{"formula": "junction between SrZrO3 and LaAlxLu1−xO3 (x = 0.25) grown on KTaO3(001)", "xc": "a dielectric-dependent hybrid with spin–orbit coupling", "barrier height for holes going from SrZrO3 to LaAl0.25Lu0.75O3 [eV]": -1.073, "calculated Eg(SrZrO3) [eV]": 5.897, "calculated Eg(LaAl0.25Lu0.75O3) [eV]": 6.352}
{"formula": "junction between MgS1−xSex (x = 0.3125) and Ge grown on Ge(110)", "xc": "HSE06 with spin–orbit coupling", "barrier height for holes going from MgS0.6875Se0.3125 to Ge [eV]": -2.833, "calculated Eg(MgS0.6875Se0.3125) [eV]": 3.992, "calculated Eg(Ge) [eV]": 0.716}